First-principles data

A surface O atom (bonded to 2 Hf, and to B of the adsorbate; 1.8 Å below the adsorbate-free surface's top heavy atom) beside intact adsorbed BF3 on a-HfO2 (6.7 OH/nm²) (coverage 0.84 × 10¹⁴ cm⁻²) was studied in r2SCAN+rVV10 (remark: one small patch, and a learned potential made the glass; a bond of the surface opens), where its shortest O–Hf bond equals 2.14 Å, its longest O-Hf bond distance equals 2.15 Å and its r(O_surf–B_ads) equals 1.43 Å.